Formula, Space group, System, Method, Remark, Result
BiScO3, C2/c, substitutional tin on the bismuth site (SnBi), HSE, -, transition level ε(1+/1-) measured from the VBM 2.39 eV; transition level ε(1+/1-) measured down from the CBM 1.50 eV
BN, F-43m, vacancy–beryllium defect pair (VB–BeB), PBE0, Be_B–v_B can rearrange into a lower defect, transition level ε(0/1-) measured from the VBM 1.35 eV; transition level ε(1-/2-) measured from the VBM 3.09 eV